Relaxed structures from a DFT study of a Si vacancy near the interface of SiO2 on Si0.75Ge0.25(110) strained to Si

They can include metastable forms and reference structures, such as a clean host or a free molecule. Learned potentials proposed many of the starting structures, and made any amorphous part.

A periodic cell (Ge24H6O73Si127, charge +1, net moment 1 μB), relaxed in r2SCAN:
230
Lattice="10.8886 0 0 0 11.5491 0 -0.1192 0.8476 31.2664" pbc="T T T"
Si 1.499 0.319 0.615
Si 7.925 2.149 0.583
Si 1.472 4.089 0.551
Si 7.959 6.082 0.557
Si 1.47 7.894 0.572
Si 2.838 6.011 0.695
Si 2.73 9.874 0.684
Si 6.593 0.218 0.779
Si 2.886 2.21 0.768
Si 6.688 4.131 0.793
Si 6.696 8.025 0.82
Si 8.049 9.937 0.777
Si 9.482 2.161 2.428
Si 9.486 5.999 2.414
Si 0.002 0.264 2.496
Si -0.001 4.082 2.45
Ge 0.011 7.924 2.505
Si 9.519 9.896 2.602
Si 5.353 0.213 2.748
Si 4.032 6.018 2.71
Si 3.988 9.874 2.68
Si 4.057 2.159 2.77
Ge 5.425 4.095 2.784
Ge 5.403 7.961 2.789
Si 8.17 2.13 4.449
Si 1.247 0.219 4.531
Si 1.288 4.106 4.471
Si 8.218 5.991 4.467
Si 6.787 0.232 4.594
Ge 2.63 2.142 4.636
Si 6.871 4.079 4.64
Si 2.674 5.99 4.594
Si 1.297 7.894 4.566
Ge 2.657 9.84 4.634
Ge 8.199 9.846 4.603
Si 6.833 7.895 4.665
Si 9.517 6.015 6.447
Ge 9.483 2.091 6.467
Ge 0.002 4.064 6.486
Si 5.493 4.064 6.545
Si 4.094 5.967 6.491
Si 0.002 7.899 6.535
Si -0.008 11.71 6.516
Ge 4.094 2.131 6.584
Si 5.456 7.888 6.572
Si 4.093 9.82 6.57
Si 9.532 9.815 6.583
Si 5.477 11.72 6.552
Ge 8.162 5.956 8.423
Si 2.741 2.113 8.541
Si 8.159 2.076 8.47
Si 1.363 4.006 8.468
Si 6.804 4.001 8.484
Ge 2.751 5.943 8.465
Si 1.365 7.899 8.476
Si 6.779 7.909 8.524
Si 2.776 9.767 8.532
Si 8.182 9.793 8.517
Ge 1.375 11.717 8.486
Si 6.814 11.712 8.486
Si 9.528 2.053 10.399
Si 0.024 3.948 10.398
Ge 9.587 5.942 10.404
Si 4.12 5.963 10.414
Si 0.063 7.897 10.447
Si 9.549 9.781 10.446
Si 4.049 2.072 10.484
Ge 5.47 3.989 10.469
Si 5.482 7.858 10.49
Si 4.077 9.741 10.516
Si 0.018 11.682 10.474
Ge 5.46 11.683 10.466
Si 1.362 3.947 12.327
Ge 2.706 5.91 12.315
Si 2.72 2.021 12.425
Si 8.215 2.029 12.358
Si 6.856 3.946 12.417
Ge 8.207 5.91 12.409
Si 1.356 7.89 12.432
Si 6.811 7.851 12.441
Ge 8.229 9.749 12.449
Si 1.383 11.629 12.418
Si 6.83 11.688 12.43
Si 2.784 9.744 12.507
Ge 4.153 5.914 14.25
Si 4.12 2.01 14.323
Ge 9.638 2.021 14.285
Si 5.49 3.91 14.322
Si 0.083 3.993 14.282
Si 9.612 5.917 14.337
Si 0.053 7.838 14.408
Si 5.506 7.843 14.398
Si 5.481 11.656 14.359
Si 4.113 9.738 14.514
Si 9.47 9.659 14.51
Ge 0.101 11.538 14.459
Si 1.571 3.975 16.102
Si 6.885 3.864 16.207
Si 2.848 5.926 16.211
Ge 8.156 5.866 16.222
Si 2.842 2.009 16.284
Ge 8.328 1.976 16.301
Si 6.814 11.629 16.289
Ge 1.404 7.854 16.432
Si 7.97 9.598 16.425
Si 1.513 11.618 16.44
Si 6.514 7.605 16.51
Si 2.951 9.693 16.653
Si 4.442 5.98 17.938
Si 0.352 4.191 18.023
Si 9.599 5.858 18.096
Si 4.183 2.092 18.222
Si 9.834 2.275 18.189
Si 5.617 3.954 18.155
Si 10.719 7.909 18.3
Si 9.413 9.881 18.265
Si 0.029 11.722 18.293
Si 5.606 11.743 18.302
Si 4.274 9.869 18.894
O 1.419 4.52 19.25
O 3.572 6.132 19.345
H 3.287 2.141 19.414
O 8.82 2.68 19.419
O 8.716 5.408 19.422
O 6.515 3.963 19.534
O 6.756 11.926 19.47
O 5.139 8.657 19.697
O 8.604 10.04 19.713
O 0.859 11.596 19.706
Si 8.074 4.012 19.953
O 3.207 10.474 19.974
Si 2.331 5.477 20.193
Si 0.479 7.909 20.545
Si 7.557 10.984 20.515
Si 1.782 10.737 20.718
O 1.491 6.678 20.851
O 1.125 9.307 21.042
H 10.128 7.716 21.307
Si 5.691 8.66 21.276
O 6.539 10.033 21.339
O 2.819 4.566 21.416
O 8.257 3.98 21.532
O 8.252 11.967 21.582
O 6.614 7.513 22.076
O 4.33 8.727 22.141
O 1.877 11.55 22.096
O 3.162 2.176 22.513
O 5.075 4.041 22.541
Si 3.481 3.761 22.618
O 8.827 6.285 22.724
Si 8.664 4.681 22.912
Si 7.801 0.952 23.043
O 6.609 2.031 23.001
Si 2.11 1.155 23.202
Si 7.781 7.393 23.28
O 10.019 4.016 23.477
O 8.218 8.94 23.54
O 0.777 1.971 23.622
Si 6.114 3.427 23.621
O 9.097 1.55 23.758
Si 4.269 8.63 23.752
O 7.397 4.373 23.88
O 7.166 11.313 23.894
O 2.972 4.175 24.114
Si 10.276 2.558 24.166
O 4.011 7.086 24.196
O 5.681 9.19 24.337
O 3.008 9.471 24.264
Si 7.178 9.823 24.441
O 2.703 12.027 24.556
O 7.656 6.92 24.88
O 5.3 3.306 25.027
O 0.715 10.528 25.189
Si 2.33 10.59 25.215
Si 3.85 3.898 25.464
H 0.235 9.756 25.494
Si 3.444 6.782 25.69
O 1.821 6.88 25.747
O 10.187 2.749 25.776
O 7.591 9.931 26.005
O 10.125 7.265 26.059
O 3.958 5.337 26.204
Si 8.634 6.585 26.152
O 8.936 4.999 26.275
O 3.141 2.828 26.431
H 6.465 12.173 26.525
O 4.066 7.935 26.615
O 2.922 10.357 26.713
Si 0.656 7.115 26.839
Si 9.407 3.588 26.915
Si 6.734 10.839 27.065
Si 3.97 9.334 27.406
O 5.382 10.065 27.403
O 7.941 7.13 27.512
O 8.099 2.862 27.559
O 0.967 8.468 27.677
O 1.321 1.438 27.775
Si 2.584 2.436 27.883
O 0.71 5.961 27.954
O 10.377 3.749 28.206
O 7.498 10.957 28.482
O 2.102 3.795 28.636
O 9.863 12.102 28.573
O 9.7 9.489 28.692
O 3.694 1.64 28.763
Si 0.709 4.604 28.812
Si 7.442 3.405 28.94
O 7.387 5.006 28.887
Si 7.345 6.607 28.914
O 3.705 8.875 28.945
Si 0.542 12.203 28.945
O 5.821 7.146 29.05
Si 0.392 9.254 28.963
O 5.914 2.914 29.052
O 1.128 10.694 29.082
Si 8.956 10.868 29.107
Si 4.764 2.142 29.863
Si 4.693 7.971 29.868
O 8.251 7.062 30.204
O 8.295 2.934 30.256
O 0.681 1.376 30.393
O 0.506 4.913 30.39
O 0.583 8.507 30.387
O 5.462 0.955 30.723
O 3.771 6.916 30.685
O 8.902 10.915 30.72
H 3.576 10.772 30.831
O 3.962 3.105 30.89
O 5.466 8.977 30.871
H 5.577 5.007 30.96

A periodic cell (Ge24H6O73Si127, charge +1, net moment 1 μB), relaxed in r2SCAN:
230
Lattice="10.8886 0 0 0 11.5491 0 -0.1192 0.8476 31.2664" pbc="T T T"
Si 1.488 4.081 0.544
Si 1.492 0.312 0.597
Si 7.937 2.166 0.636
Si 7.982 6.087 0.591
Si 1.48 7.893 0.635
Si 2.86 6.018 0.675
Si 2.739 9.88 0.687
Si 2.886 2.202 0.784
Si 6.699 4.146 0.828
Si 6.715 8.035 0.817
Si 8.071 9.94 0.797
Si 6.638 0.225 0.866
Si 9.513 2.214 2.449
Si 9.51 6.042 2.441
Si 0.02 0.313 2.496
Si 0.028 4.135 2.463
Ge 0.037 7.963 2.559
Si 9.557 9.934 2.603
Si 4.038 6.051 2.709
Si 4.007 9.913 2.678
Si 5.361 0.258 2.794
Si 4.061 2.192 2.787
Ge 5.422 4.134 2.805
Ge 5.409 7.998 2.775
Si 1.268 0.291 4.529
Si 8.188 2.214 4.462
Si 1.311 4.181 4.49
Si 8.229 6.065 4.479
Si 6.815 0.309 4.617
Ge 2.639 2.222 4.648
Si 2.694 6.066 4.611
Si 1.326 7.964 4.601
Si 6.849 7.965 4.648
Ge 2.672 9.921 4.625
Ge 8.213 9.921 4.591
Si 6.884 4.151 4.651
Si 0.001 0.276 6.5
Ge 9.506 2.202 6.472
Ge 0.019 4.181 6.5
Si 4.117 6.074 6.512
Si 9.537 6.118 6.451
Si 0.016 8.008 6.55
Si 5.47 8.002 6.55
Si 4.119 9.93 6.549
Si 5.496 0.288 6.562
Ge 4.116 2.24 6.585
Si 5.508 4.177 6.556
Si 9.553 9.919 6.566
Ge 8.172 6.103 8.412
Ge 1.396 0.312 8.457
Si 6.843 0.308 8.486
Si 8.175 2.234 8.464
Si 2.757 2.262 8.533
Si 1.387 4.148 8.485
Si 6.823 4.145 8.492
Ge 2.771 6.088 8.498
Si 1.39 8.035 8.479
Si 6.8 8.047 8.492
Si 2.788 9.918 8.495
Si 8.197 9.938 8.488
Si 0.023 0.328 10.425
Si 9.547 2.246 10.388
Si 0.051 4.14 10.42
Ge 9.603 6.11 10.385
Si 5.492 8.037 10.443
Si 0.076 8.066 10.438
Si 9.58 9.954 10.399
Ge 5.48 0.321 10.454
Si 4.079 2.254 10.465
Ge 5.485 4.175 10.473
Si 4.141 6.135 10.462
Si 4.103 9.918 10.458
Si 8.227 2.273 12.337
Si 1.413 11.875 12.341
Si 6.868 0.353 12.412
Si 2.75 2.254 12.394
Si 1.395 4.17 12.364
Si 6.848 4.158 12.439
Ge 2.755 6.124 12.409
Ge 8.213 6.105 12.383
Si 1.378 8.073 12.415
Si 6.834 8.052 12.373
Si 2.764 9.963 12.399
Ge 8.249 9.957 12.38
Si 4.124 2.25 14.305
Ge 9.644 2.343 14.27
Si 9.621 6.114 14.303
Si 5.499 8.093 14.301
Ge 0.087 11.863 14.33
Si 5.478 11.901 14.314
Si 5.488 4.152 14.366
Si 0.184 4.271 14.368
Ge 4.163 6.15 14.427
Si 0.065 8.023 14.38
Si 9.589 9.927 14.364
Si 4.11 9.983 14.352
Ge 8.27 2.277 16.247
Ge 8.155 6.096 16.19
Si 6.828 8.069 16.191
Si 8.153 9.966 16.226
Si 6.852 11.899 16.213
Si 2.848 2.276 16.264
Si 6.788 4.164 16.314
Si 1.688 4.316 16.263
Si 2.681 9.957 16.271
Si 1.409 11.952 16.338
Ge 1.369 7.964 16.435
Si 3.076 6.258 16.573
Si 9.777 2.324 18.102
Si 0.274 4.225 18.072
Si 9.552 5.925 18.07
Si 9.445 9.954 18.147
Si 4.16 2.304 18.211
Si 3.782 10.5 18.229
Si -0.008 11.803 18.234
Si 5.577 11.948 18.172
Si 10.684 7.967 18.284
Si 5.583 4.174 18.371
Si 4.41 6.168 18.826
H 3.256 2.191 19.396
O 8.788 2.666 19.366
O 8.622 5.427 19.353
O 1.029 4.342 19.547
O 8.544 10.056 19.52
O 6.438 11.683 19.524
O 6.52 3.897 19.696
O 5.388 7.182 19.728
O 3.115 10.488 19.7
O 0.786 11.601 19.666
O 3.108 5.949 19.759
Si 8.108 4.007 19.959
Si 7.33 10.645 20.396
Si 1.849 5.319 20.545
Si 0.283 7.946 20.565
Si 1.737 10.695 20.605
O 6.437 9.367 20.848
O 1.218 9.217 20.944
O 0.938 6.543 21.065
Si 5.774 7.914 21.161
H 9.877 8.099 21.251
O 8.473 3.952 21.494
O 7.918 11.567 21.576
O 2.359 4.471 21.798
O 4.395 8.162 21.98
O 1.908 11.45 21.993
O 6.75 7.066 22.185
O 4.864 3.946 22.559
O 3.035 2.062 22.652
Si 3.28 3.65 22.811
O 6.516 1.943 22.892
Si 8.723 4.551 22.949
O 9.047 6.144 22.888
Si 7.586 0.738 22.988
Si 2.012 0.952 23.221
Si 7.902 7.193 23.374
Si 6.025 3.343 23.537
O 8.179 8.799 23.506
O 9.952 3.745 23.588
Si 4.273 8.284 23.596
O 8.94 1.28 23.66
O 0.621 1.644 23.658
O 7.309 4.311 23.72
O 6.89 11.14 23.864
O 3.029 9.214 23.993
Si 10.119 2.246 24.194
O 4.015 6.803 24.213
O 5.652 8.892 24.194
O 2.906 4.007 24.348
Si 7.074 9.637 24.384
O 2.597 11.726 24.514
O 0.665 10.065 24.913
O 5.332 3.194 25.003
O 7.755 6.781 24.966
H 0.219 9.225 25.046
Si 2.272 10.218 25.021
Si 3.92 3.744 25.596
O 10.001 2.413 25.804
Si 3.572 6.63 25.77
O 1.964 6.833 25.892
O 7.494 9.77 25.939
O 10.239 7.107 26.068
Si 8.751 6.426 26.214
O 9.019 4.827 26.293
O 4.055 5.187 26.328
H 6.704 12.16 26.445
O 2.799 9.968 26.531
O 3.313 2.63 26.573
O 4.321 7.808 26.572
Si 9.392 3.387 26.948
Si 0.732 6.979 26.926
Si 6.739 10.798 26.973
O 5.251 10.246 27.182
Si 4.023 9.23 27.288
O 8.053 2.771 27.623
O 8.084 7.003 27.566
O 1.356 1.287 27.781
O 0.957 8.279 27.847
O 0.739 5.744 27.938
Si 2.627 2.259 27.975
O 10.42 3.53 28.197
O 7.463 10.793 28.417
O 9.844 11.995 28.525
O 2.122 3.625 28.694
O 9.665 9.39 28.725
Si 0.718 4.419 28.834
O 3.815 8.845 28.85
O 3.685 1.47 28.916
O 7.364 4.944 28.919
Si 0.517 12.097 28.945
Si 7.408 3.345 28.993
Si 7.41 6.544 28.956
Si 0.345 9.153 29.045
O 5.881 2.846 29.079
O 5.907 7.143 29.058
O 1.096 10.589 29.107
Si 8.913 10.78 29.079
Si 4.756 7.971 29.846
Si 4.774 2.07 29.946
O 8.314 6.988 30.244
O 8.278 2.899 30.3
O 0.644 1.308 30.376
O 0.498 4.8 30.394
O 0.5 8.486 30.508
O 3.798 6.952 30.665
O 8.84 10.914 30.683
O 5.51 0.922 30.813
O 5.508 8.997 30.844
H 3.567 10.749 30.817
O 3.992 3.082 30.935
H 5.596 5.028 30.986

A periodic cell (Ge24H6O73Si127, charge +2), relaxed in r2SCAN:
230
Lattice="10.8886 0 0 0 11.5491 0 -0.1192 0.8476 31.2664" pbc="T T T"
Si 1.466 4.093 0.539
Si 7.954 6.085 0.55
Si 1.492 0.324 0.601
Si 7.92 2.152 0.574
Si 1.464 7.898 0.566
Si 2.836 6.013 0.687
Si 2.725 9.877 0.676
Si 6.584 0.224 0.774
Si 2.882 2.213 0.758
Si 6.68 4.137 0.785
Si 6.689 8.033 0.814
Si 8.046 9.943 0.77
Si 9.475 2.167 2.42
Si -0.004 4.084 2.442
Si 9.48 6.005 2.409
Si 0 0.266 2.489
Ge 0.008 7.926 2.503
Si 9.514 9.903 2.597
Si 5.348 0.216 2.746
Si 4.027 6.025 2.704
Si 3.979 9.882 2.674
Si 4.049 2.167 2.764
Ge 5.423 4.096 2.778
Ge 5.401 7.963 2.787
Si 8.168 2.131 4.441
Si 1.242 0.225 4.524
Si 1.282 4.113 4.462
Si 8.216 5.992 4.462
Si 6.78 0.238 4.59
Ge 2.628 2.142 4.635
Si 6.865 4.085 4.637
Si 2.673 5.991 4.59
Si 1.291 7.899 4.561
Ge 2.657 9.839 4.634
Ge 8.198 9.847 4.6
Si 6.827 7.902 4.663
Si 9.513 6.021 6.442
Ge 9.479 2.095 6.459
Ge 0.002 4.061 6.481
Si 5.492 4.064 6.543
Si 4.089 5.973 6.489
Si 0.002 7.898 6.535
Si -0.007 11.707 6.514
Ge 4.09 2.136 6.581
Si 5.455 7.888 6.573
Si 4.088 9.826 6.571
Si 9.527 9.819 6.581
Si 5.477 11.719 6.551
Ge 8.167 5.952 8.422
Si 2.742 2.11 8.543
Si 8.163 2.073 8.469
Si 1.359 4.012 8.464
Si 6.803 4.004 8.48
Ge 2.751 5.943 8.464
Si 1.36 7.904 8.478
Si 6.777 7.913 8.524
Si 2.775 9.765 8.536
Si 8.185 9.79 8.52
Ge 1.371 11.722 8.485
Si 6.811 11.716 8.484
Si 9.527 2.055 10.398
Si 0.027 3.944 10.399
Ge 9.585 5.945 10.405
Si 4.119 5.965 10.412
Si 4.048 2.075 10.484
Ge 5.474 3.985 10.469
Si 0.065 7.893 10.454
Si 5.485 7.854 10.493
Si 4.073 9.745 10.519
Si 9.547 9.783 10.451
Si 0.021 11.678 10.479
Ge 5.463 11.679 10.469
Si 1.364 3.948 12.327
Ge 2.713 5.905 12.317
Si 2.726 2.015 12.43
Si 8.219 2.025 12.36
Si 6.856 3.947 12.418
Ge 8.21 5.904 12.412
Si 1.357 7.89 12.438
Si 6.811 7.852 12.444
Si 1.382 11.631 12.423
Si 6.83 11.691 12.434
Si 2.788 9.739 12.516
Ge 8.232 9.745 12.457
Si 4.121 2.009 14.329
Ge 9.638 2.022 14.287
Si 5.495 3.903 14.328
Si 0.088 3.988 14.285
Ge 4.157 5.913 14.253
Si 9.613 5.917 14.34
Si 0.06 7.832 14.415
Si 5.514 7.836 14.405
Si 5.486 11.649 14.366
Si 4.116 9.736 14.521
Si 9.47 9.659 14.519
Ge 0.103 11.533 14.468
Si 1.574 3.974 16.104
Si 6.89 3.86 16.211
Si 2.852 5.922 16.213
Ge 8.163 5.86 16.226
Si 2.845 2.004 16.292
Ge 8.335 1.969 16.308
Si 6.82 11.626 16.294
Ge 1.406 7.854 16.441
Si 7.975 9.589 16.435
Si 1.516 11.614 16.445
Si 6.518 7.601 16.518
Si 2.958 9.688 16.66
Si 4.445 5.972 17.945
Si 0.358 4.189 18.029
Si 9.603 5.856 18.102
Si 4.187 2.085 18.229
Si 9.841 2.272 18.198
Si 5.622 3.946 18.163
Si 10.725 7.904 18.309
Si 9.416 9.877 18.277
Si 0.034 11.716 18.301
Si 5.612 11.736 18.31
Si 4.282 9.863 18.906
O 1.428 4.521 19.248
O 3.577 6.128 19.345
H 3.29 2.132 19.419
O 8.823 2.677 19.42
O 8.716 5.404 19.421
O 6.52 3.956 19.539
O 6.77 11.921 19.465
O 5.144 8.649 19.696
O 8.609 10.034 19.721
O 0.866 11.593 19.709
Si 8.078 4.009 19.962
O 3.21 10.472 19.975
Si 2.338 5.473 20.201
Si 7.561 10.981 20.523
Si 0.485 7.907 20.559
Si 1.788 10.736 20.727
O 1.498 6.675 20.854
O 1.13 9.306 21.046
H 10.131 7.711 21.313
Si 5.694 8.654 21.281
O 6.535 10.032 21.335
O 2.826 4.559 21.415
O 8.267 3.979 21.537
O 8.254 11.967 21.585
O 6.62 7.511 22.074
O 4.329 8.719 22.136
O 1.884 11.552 22.1
O 3.172 2.174 22.518
O 5.082 4.043 22.544
Si 3.488 3.759 22.624
O 8.832 6.287 22.725
Si 8.671 4.682 22.919
Si 7.805 0.954 23.048
O 6.615 2.034 23.005
Si 2.116 1.157 23.209
Si 7.784 7.393 23.282
O 10.027 4.019 23.481
O 8.219 8.941 23.541
O 0.783 1.975 23.623
Si 6.12 3.428 23.627
Si 4.269 8.627 23.749
O 9.104 1.551 23.757
O 7.403 4.374 23.884
O 7.171 11.313 23.897
O 2.977 4.178 24.116
Si 10.282 2.56 24.167
O 4.014 7.085 24.197
O 5.681 9.191 24.329
O 3.006 9.468 24.257
Si 7.178 9.823 24.442
O 2.702 12.027 24.563
O 7.656 6.92 24.881
O 5.304 3.31 25.032
O 0.706 10.522 25.167
Si 2.321 10.585 25.206
H 0.223 9.72 25.374
Si 3.853 3.902 25.467
Si 3.447 6.785 25.692
O 1.824 6.889 25.746
O 10.19 2.749 25.778
O 7.581 9.928 26.009
Si 8.636 6.588 26.15
O 10.127 7.27 26.056
O 3.957 5.339 26.209
O 8.94 5.002 26.278
O 3.143 2.83 26.433
H 6.475 12.182 26.524
O 4.072 7.938 26.616
O 2.902 10.35 26.709
Si 0.657 7.116 26.836
Si 9.407 3.588 26.912
Si 6.727 10.845 27.063
Si 3.962 9.34 27.4
O 5.366 10.087 27.399
O 7.943 7.132 27.511
O 8.094 2.868 27.555
O 0.965 8.461 27.687
O 1.319 1.434 27.77
Si 2.58 2.434 27.879
O 0.709 5.954 27.944
O 10.371 3.744 28.209
O 7.488 10.954 28.485
O 2.097 3.788 28.643
O 9.855 12.102 28.566
O 9.692 9.488 28.698
O 3.688 1.638 28.765
Si 0.705 4.601 28.804
Si 7.439 3.409 28.934
O 7.383 5.011 28.898
Si 7.343 6.612 28.908
O 3.7 8.883 28.943
Si 0.535 12.202 28.936
O 5.82 7.153 29.05
Si 0.385 9.253 28.962
O 5.913 2.915 29.053
O 1.119 10.693 29.091
Si 8.948 10.869 29.1
Si 4.76 2.143 29.857
Si 4.688 7.977 29.859
O 8.246 7.071 30.204
O 8.292 2.937 30.253
O 0.672 1.378 30.386
O 0.5 4.917 30.385
O 0.574 8.507 30.391
O 5.454 0.955 30.724
O 3.769 6.922 30.682
O 8.896 10.927 30.718
H 3.578 10.779 30.829
O 3.965 3.108 30.891
O 5.458 8.981 30.872
H 5.564 5.011 30.957

A periodic cell (Ge24H6O73Si127, charge +2), relaxed in r2SCAN:
230
Lattice="10.8886 0 0 0 11.5491 0 -0.1192 0.8476 31.2664" pbc="T T T"
Si 1.48 4.082 0.529
Si 1.487 0.316 0.581
Si 7.933 2.165 0.625
Si 7.977 6.089 0.583
Si 1.474 7.895 0.624
Si 2.858 6.015 0.666
Si 2.735 9.879 0.677
Si 2.886 2.203 0.771
Si 6.692 4.151 0.819
Si 6.705 8.043 0.806
Si 8.068 9.944 0.786
Si 6.626 0.23 0.861
Si 9.505 2.22 2.442
Si 9.501 6.048 2.437
Si 0.019 0.312 2.486
Si 0.025 4.136 2.453
Ge 0.033 7.962 2.553
Si 9.549 9.941 2.596
Si 4.032 6.058 2.704
Si 3.995 9.919 2.671
Si 5.354 0.258 2.793
Si 4.051 2.201 2.781
Ge 5.423 4.132 2.8
Ge 5.407 7.997 2.771
Si 1.26 0.298 4.518
Si 8.184 2.213 4.454
Si 1.302 4.19 4.481
Si 8.227 6.065 4.475
Si 6.804 0.315 4.615
Ge 2.637 2.22 4.648
Si 2.694 6.065 4.608
Si 1.316 7.971 4.595
Si 6.839 7.973 4.647
Ge 2.671 9.917 4.626
Ge 8.211 9.919 4.586
Si 6.875 4.16 4.654
Si 0.001 0.27 6.496
Ge 9.498 2.209 6.468
Ge 0.018 4.178 6.497
Si 4.108 6.082 6.514
Si 9.528 6.125 6.451
Si 5.492 0.286 6.564
Ge 4.108 2.247 6.586
Si 5.504 4.176 6.56
Si 0.014 8.005 6.552
Si 5.467 8.002 6.555
Si 4.109 9.936 6.552
Si 9.543 9.926 6.564
Ge 8.173 6.099 8.419
Ge 1.389 0.316 8.456
Si 6.833 0.315 8.491
Si 8.176 2.229 8.467
Si 2.754 2.258 8.538
Si 6.816 4.15 8.496
Si 1.379 4.155 8.487
Ge 2.769 6.087 8.503
Si 1.381 8.04 8.483
Si 6.794 8.052 8.498
Si 2.784 9.914 8.502
Si 8.195 9.936 8.494
Si 0.024 0.324 10.432
Si 9.543 2.246 10.394
Si 0.049 4.135 10.428
Ge 9.598 6.112 10.395
Si 9.576 9.957 10.402
Ge 5.476 0.317 10.465
Si 4.068 2.258 10.474
Ge 5.482 4.168 10.479
Si 4.136 6.139 10.468
Si 5.491 8.033 10.455
Si 0.074 8.061 10.45
Si 4.095 9.92 10.465
Si 8.226 2.267 12.344
Si 1.409 11.873 12.347
Si 6.863 0.353 12.421
Si 2.743 2.251 12.408
Si 1.388 4.175 12.373
Si 6.842 4.153 12.447
Ge 2.758 6.118 12.421
Ge 8.208 6.098 12.398
Si 6.835 8.05 12.387
Si 1.379 8.071 12.422
Si 2.762 9.959 12.412
Ge 8.248 9.95 12.389
Si 4.122 2.245 14.316
Ge 9.64 2.34 14.278
Si 9.617 6.118 14.316
Si 5.506 8.09 14.328
Ge 0.08 11.857 14.337
Si 5.478 11.895 14.324
Si 5.487 4.145 14.374
Si 0.175 4.268 14.381
Ge 4.169 6.148 14.432
Si 0.068 8.017 14.393
Si 9.591 9.92 14.366
Si 4.11 9.977 14.362
Ge 8.131 6.112 16.203
Si 8.141 9.943 16.229
Si 6.858 11.892 16.218
Si 2.845 2.267 16.272
Ge 8.27 2.274 16.257
Si 6.788 4.162 16.322
Si 1.689 4.31 16.266
Si 6.786 8.072 16.25
Si 2.682 9.955 16.277
Si 1.408 11.943 16.337
Ge 1.375 7.958 16.444
Si 3.077 6.247 16.571
Si 9.783 2.318 18.113
Si 0.276 4.222 18.076
Si 9.553 5.921 18.069
Si 9.447 9.946 18.147
Si 4.159 2.294 18.221
Si 3.814 10.462 18.233
Si -0.004 11.794 18.235
Si 5.584 11.943 18.179
Si 10.688 7.962 18.29
Si 5.58 4.167 18.38
Si 4.426 6.172 18.831
O 8.616 5.421 19.342
H 3.251 2.178 19.402
O 8.789 2.66 19.37
O 1.036 4.345 19.544
O 8.548 10.051 19.518
O 6.452 11.686 19.525
O 6.522 3.887 19.697
O 3.101 5.97 19.734
O 5.4 7.176 19.737
O 3.13 10.456 19.694
O 0.809 11.588 19.653
Si 8.11 4.003 19.962
Si 7.338 10.643 20.399
Si 1.859 5.325 20.54
Si 0.287 7.943 20.574
Si 1.754 10.685 20.602
O 6.442 9.367 20.848
O 1.219 9.215 20.951
O 0.942 6.54 21.07
Si 5.78 7.915 21.168
H 9.875 8.095 21.249
O 8.486 3.962 21.493
O 7.929 11.563 21.577
O 2.388 4.478 21.784
O 4.398 8.164 21.979
O 1.93 11.452 21.982
O 6.755 7.068 22.19
O 3.05 2.067 22.64
O 4.884 3.949 22.558
Si 3.3 3.653 22.804
O 6.531 1.944 22.89
O 9.056 6.149 22.895
Si 7.6 0.739 22.988
Si 8.737 4.555 22.951
Si 2.03 0.955 23.212
Si 7.906 7.195 23.378
Si 6.041 3.343 23.538
O 8.183 8.8 23.514
O 8.958 1.283 23.65
O 9.97 3.749 23.585
Si 4.275 8.288 23.594
O 0.639 1.647 23.651
O 7.326 4.308 23.724
O 6.906 11.147 23.872
O 3.023 9.209 23.989
Si 10.136 2.247 24.185
O 4.023 6.806 24.213
O 5.649 8.905 24.192
O 2.918 4.009 24.339
Si 7.076 9.641 24.387
O 2.613 11.729 24.505
O 0.666 10.082 24.907
O 5.343 3.197 25.004
O 7.75 6.78 24.968
H 0.221 9.235 24.989
Si 2.274 10.223 25.011
Si 3.929 3.747 25.589
O 10.01 2.413 25.797
Si 3.576 6.631 25.767
O 1.968 6.835 25.888
O 7.485 9.77 25.947
O 10.238 7.105 26.063
Si 8.751 6.425 26.208
O 9.018 4.827 26.292
O 4.058 5.188 26.327
H 6.692 12.164 26.448
O 2.796 9.971 26.525
O 3.319 2.635 26.569
O 4.321 7.809 26.574
Si 9.396 3.385 26.937
Si 0.733 6.98 26.916
Si 6.73 10.801 26.974
O 5.245 10.249 27.201
Si 4.016 9.232 27.282
O 8.057 2.772 27.618
O 8.088 7.001 27.565
O 1.359 1.286 27.773
O 0.951 8.281 27.841
O 0.742 5.749 27.936
Si 2.628 2.261 27.964
O 10.42 3.529 28.191
O 7.456 10.801 28.42
O 9.843 11.997 28.517
O 2.121 3.622 28.696
O 9.658 9.392 28.735
Si 0.718 4.42 28.821
O 3.801 8.842 28.847
O 3.68 1.472 28.915
O 7.366 4.945 28.935
Si 7.408 6.545 28.949
Si 0.516 12.097 28.932
Si 7.413 3.346 28.984
Si 0.341 9.153 29.036
O 5.887 2.844 29.081
O 5.904 7.142 29.058
O 1.092 10.589 29.112
Si 8.909 10.787 29.072
Si 4.749 7.972 29.833
Si 4.773 2.07 29.937
O 8.306 6.999 30.243
O 8.28 2.899 30.298
O 0.64 1.309 30.368
O 0.493 4.798 30.387
O 0.501 8.48 30.502
O 3.796 6.952 30.664
O 8.836 10.934 30.679
O 5.5 0.92 30.813
O 5.498 8.997 30.84
H 3.57 10.756 30.813
O 3.998 3.084 30.935
H 5.583 5.027 30.984
